HSE06 predicts that the complex formed by vanadium replacing Si and the Si vacancy in 4H-silicon carbide (P63mc, hexagonal) (4H polytype, charge -2, spin 1/2, on the hexagonal site of Si and the quasi-cubic site of Si, about C1 symmetry, nucleus: V with 4 C at 1.77 to 2.08 Å, part of the defect, 4.38 Å from the atom with the most spin) (remark: the ground state is unsure) has a N↑ − N↓ in the atom's Voronoi cell of -0.075 electrons, a local s-channel spin population (PAW-sphere projection) of -0.001 electrons and a d-orbital spin population in the atom's PAW sphere of -0.074 electrons.

RPBE//rev-vdW-DF2 gives HCOO adsorbed on Ru(10-15) precovered with 1.2 dmbd per nm² (1.69 nm² cell, dmbd: 2,3-dimethylbutadiene) (remark: the same calculation in rev-vdW-DF2 missed its lab check on clean surfaces) a formation energy w.r.t. H2O(g) + CH4(g) + H2(g) of 0.84 eV.

RPBE ΔSCF on r²SCAN+rVV10 geometries predicts that a C atom (in C12H30N4W; bonded to 3 H and N; one of 4 alike) of reacted W(NtBu)2(NMe2)2 (split into C10H24N3W (on N and Ta) and C2H6N (on Ta)) on adsorbate-free cubic-phase TaN(100) with structural distortion (adsorbed at an areal density of 0.65/nm²) (remark: its lab check passed, but had no case like this; the thin slab distorts; the surface is metastable, as it has a lower form; the slab is probably too thin, so it may be 0.4 eV off; other products may be lower) has a C 1s binding energy (referenced to the Fermi level, calibrated to one measured line) of 285.81 eV.

HSE06 predicts that O interstitial near the Si(001) interface with Si4O5N2 (z = 0.1 Å into a-Si4O5N2 (z = 0 at interface 1), nearest bonded atoms 2 Si at q = 0 and 2 Si at q = -2) (remark: one site in one model; its rebonding leaves an atom further out short of a bond) has a total spin magnetization in charge state -1 of 1 μB, an O–Si bond length, the shortest bond of the O atom, in charge state -1 of 1.637 angstrom, an intrinsic atomic orbital (IAO) partial charge of O in charge state -1 of -0.91 e and a Hirshfeld spin population of the most spin-polarized atom, Si, charge state -1 of 0.46 μB.

HSE06 ΔSCF on r²SCAN+rVV10 geometries predicts that a C atom (in C11H24N3Zr; bonded to H and 2 C; one of 4 alike) of reacted ZrCp(NMe2)3 (turned into C11H24N3Zr (with H from the slab, on Hf and O)) on hydroxylated monoclinic HfO2(001), with 7.6 bridging OH per nm² (coverage 0.95 per nm²) (remark: its lab check passed, but had no case like this; other products may be lower) has an EB(C 1s) (adsorbate-free surface E_vac = 0, calibrated to one experimental line) of 288.65 eV.

r²SCAN-D4//ωB97X-D3(BJ) predicts that the loss of SiH3 from Mn(SiH3)(CO)4 to give Mn(CO)4 in the gas phase (remark: not checked against measurements; a ground state's spin is unsure) has a BDE at 0 K of 2.43 eV.

r²SCAN predicts that an O atom (bonded to 4 Zn; 3.17 Å from the defect) at an O vacancy (charge 0; the missing O was bonded to 1 In and 3 Zn; nearest metals Zn at 1.7 Å, Zn at 1.9 Å, Zn at 2.0 Å, In at 2.6 Å and Zn at 3.1 Å) in non-crystalline In-Zn oxide of metal composition In:Zn = 1:5 (remark: such values missed their lab check; a learned potential made the glass; it may ionize in a larger cell; the sign means little, as η is near 1) has a ¹⁷O quadrupole coupling C_Q (eQV_zz/h) of -1.84 MHz and an electric field gradient asymmetry parameter of 0.91.

rev-vdW-DF2 predicts that subsurface Cl_i in Ti(0001) (1.9 Cl nm⁻², minimum-energy site for 2.15 Å ≤ depth ≤ 4.3 Å) (remark: this method missed its lab check on pure metals; magnetic, but relaxed without spin) has an energy of absorption per Cl atom from HCl gas, releasing ½ H2 gas (negative for exothermic uptake) of -0.23 eV and an energy relative to adsorbed Cl of 2.63 eV.

r²SCAN+rVV10 gives 1T-TiS2 monolayer, free-standing, with one top-side S point vacancy and one Y atom (remark: this method missed its lab check) a binding energy at the most stable site, relative to the free atom (positive = bound) of 6.09 eV, a transition-state energy for penetration relative to the free atom of -4.19 eV, a lowest-energy-site energy with respect to bulk yttrium of -1.76 eV, a formation energy of the pass-through transition state, referenced to bulk Y of 0.14 eV, an energy at the most stable site relative to an adatom on the pristine sheet of 0.46 eV and an ETS for penetration vs. adatom on the pristine sheet of 2.36 eV.

r²SCAN gives grain-boundary diffusion of P in the fcc Ir Σ5 (001) twist boundary (remark: this method missed its lab check) a Q ∥ [310] (incl. any defect formation) of 2.04 eV, a Q ∥ [-130] (incl. any defect formation) of 2.02 eV, a change in diffusion activation energy from bulk to boundary (direction of lowest activation energy) of -0.11 eV and a segregation-corrected activation energy difference, Qgb + E_seg − Q_bulk (easiest direction) of -1.73 eV.

r²SCAN+rVV10 gives the reaction GaCl3(g) → GaCl2* + Cl* (dissociative adsorption; GaCl2 goes to the N rest atom and Cl to the Al adatom) at an adatom and the nearest rest atom (bare Al and bare N) on clean Al-adatom AlN(000-1)-(2×2) surface (lateral cell area of 1.00 nm²) (remark: other bonds change too) a zero-point energy correction to the reaction energy from the separated reactants to the product of 0.00 eV.

r²SCAN gives an O atom (bonded to 1 In and 2 Ga; to 2 In and 2 Ga without the defect; 2.66 Å from the defect) at an O vacancy (charge +2; the missing O was bonded to 1 In, 2 Ga and 1 Zn; nearest metals In at 2.3 Å, Ga at 2.3 Å, Ga at 2.4 Å, Zn at 2.9 Å and Ga at 3.0 Å) in a-In–Ga–Zn–O with cation ratio In:Ga:Zn = 3:2:1 (remark: such values missed their lab check; a learned potential made the glass) a ¹⁷O quadrupole coupling C_Q (eQV_zz/h) of 4.40 MHz and an electric field gradient asymmetry parameter of 0.23.

PBEsol predicts that the band of the symmetric Rh-Ti stretch of Ti bonded to two Cl and four Rh (mixed with the symmetric Ti-Cl stretch of Cl bonded to Rh and Ti; one mode per cell) at the reacting site after the step TiCl3* → TiCl2* + Cl* (earlier: TiCl4 dissociates at its bond to Cl) on bare Rh(111) (1.0 nm² cell) (remark: the product may have lower forms) has an average length of the bonds undergoing the stretching vibration of 2.334 angstrom.

rev-vdW-DF2 gives interstitial S beneath the Ni-terminated (100) surface of δ-Ni2Si (with b < a < c, S loading of 1.9 atoms/nm², energetically preferred site down to 2.15 Å beneath the surface) (remark: a host atom moved far off its site) a signed vertical distance of S above the clean slab's top atoms of -1.53 angstrom, a minimum S–Ni interatomic distance of 2.20 angstrom, a minimum S–Si interatomic distance of 2.36 angstrom and a partial charge on S from Bader analysis of -0.69 e.

PBE0-D3(BJ)//ωB97X-D3(BJ) gives the product-side complex along the gas-phase abstraction path from CoH(PF3)4 + OH to Co(PF3)4 + H2O (spin doublet) (remark: not checked against measurements) a relative enthalpy at 298 K (vs. separated reactants) of -229.9 kJ mol⁻¹.

B2GP-PLYP-D3(BJ)//ωB97X-D3(BJ) predicts that the dissociation of TeH(NiPr2) into Te(NiPr2) and H in the gas phase (remark: not checked against measurements) has a BDE at 0 K of 2.31 eV.

r²SCAN+rVV10//rev-vdW-DF2 gives Ru(acac)3 adsorbed on Al/Ru-terminated RuAl(110) (acac: acetylacetonate) (remark: the same calculation in rev-vdW-DF2 missed its lab check on binding energies; the slab's lower magnetic state isn't used) a ΔG of adsorption at 200 °C and a pressure of 10 Pa, harmonic adsorbate model of -2.65 eV, a ΔG of adsorption at 300 °C and a pressure of 10 Pa, harmonic adsorbate model of -2.27 eV and a ΔG of adsorption at 400 °C and a pressure of 10 Pa, harmonic adsorbate model of -1.89 eV.

r²SCAN + one-dimensional multiphonon theory with HSE06 coupling predicts that Os on Ga's site in zinc-blende GaP (F-43m) (net spin 2 μB at charge -1 and 3 μB at charge -2) (remark: the spin is unsure; such values missed their lab check badly, and real capture can be far faster) has a direct multiphonon electron capture cross-section at 300 K, charge state -1 of 9.7e-17 cm².

r²SCAN+rVV10 gives InMe3 adsorbed on GaN(10-10), with one F on each top Ga and one H on each top N (molecularly adsorbed at 1.01 per nm²) (remark: not checked against measurements; at best metastable, as a reacted form is lower in r2SCAN+rVV10) an E_ads (negative for stable adsorption) of -0.93 eV.

r²SCAN+rVV10 gives the band of the symmetric Si-Cl stretch of Cl bonded to Si (mixed with the Si-Si stretch of Si bonded to three Cl and Si; the higher in wavenumber of 2 such; one mode per cell) at the reacting site after the step SiHCl3(g) → SiCl3* + H* (at the two atoms of one dimer (bare Si and bare Si)) on adsorbate-free Si(001)-(2x1) (A_cell = 2.4 nm²) (remark: the product may have lower forms) a wave number (harmonic) of 543 cm-1 and a harmonic wavenumber with deuterium substituted for hydrogen of 546 cm-1.

LAK on r²SCAN geometries gives wurtzite CdS (P63mc) with I on 6.25% of the S sites (1.2×10²¹ cm⁻³) (periodic array of neutral dopants, at the undoped r2SCAN+rVV10 lattice, no spin-orbit coupling) (remark: the same calculation in HSE06 missed its lab check) a calculated change in Eg on adding as many electrons to the undoped host in jellium of -0.003 eV, an optical bandgap increase of the undoped host with as many excess electrons in a homogeneous neutralizing background of 1.518 eV, an optical mass of the pristine host at the same free-electron density with compensating jellium of 0.509 m_e and an unscreened ħω_p (undoped host, same electron count, jellium background) of 1.84 eV.

PBEsol gives polar orthorhombic (Pca21) Hf0.25Zr0.75O2 with Y on 6.25% of the cation sites and compensating vacancies on 1.56% of the O sites (stress-free, one quasi-random Zr23Hf7Y2O63 cell, uniform polarization reversal with oxygen crossing the cation planes, through Pbcm) (remark: not checked against measurements) a ferroelectric switching barrier of 141.5 meV per formula unit, an energy offset of the reversed-polarization state from the starting state, without dopant migration of 2.6 meV per formula unit and a spontaneous polarisation along c, taken as half the switched charge of 66.2 μC/cm2.

ωB97X-D3(BJ) gives gaseous La(NH2)(OEt)2⁺ (doublet, cation of: amidodiethoxolanthanum) a zero-point energy of 4.433 eV.

transition-state theory on HSE06-D3(BJ)//r²SCAN+rVV10 with a ωB97M-V cluster correction predicts that the reaction O-H* + Al(OiPr)3 → O-Al(OiPr)2* + iPrOH (first ligand exchange) on α-cristobalite SiO2(101) surface with 4.9 single silanol groups/nm² (lateral cell size 1.63 nm²) (remark: r2SCAN+rVV10 missed its lab check on barriers; the products lie above the transition state) has a log10 surface reaction rate constant (s⁻¹, from the adsorbed state, 100 °C) of 9.7, a log10 surface reaction rate constant (s⁻¹, from the adsorbed state, 200 °C) of 10.3, a log10 surface reaction rate constant (s⁻¹, from the adsorbed state, 300 °C) of 10.6 and a log10 surface reaction rate constant (s⁻¹, from the adsorbed state, 400 °C) of 10.9.